* Ga2O5Ru (Cmcm): r²SCAN maximum atomic magnetic moment μ_max 0.90 μ_B, μ_0M_s 0.00 T, lowest energy among non-FM spin configurations, referenced to FM -150 meV per magnetic atom
* F3Sb (Cm), non-spin-polarized: r2SCAN+rVV10 heat of formation -2.50 eV per atom; vs measured: F3Sb (orthorhombic, Ama2): formation enthalpy -915.5 kJ/mol (298 K)